Calculations on Ba₂TiRuO₆ (P4/mmm) with DFT-r2SCAN yield a DOS within ~0.4 eV of E_F of 0.357 states/eV per atom.